Calculated properties

Calculations on gaseous MoO(SiH3)(OH)F2 with ωB97X-D3(BJ) yield a molecular dipole moment of 3.43 D.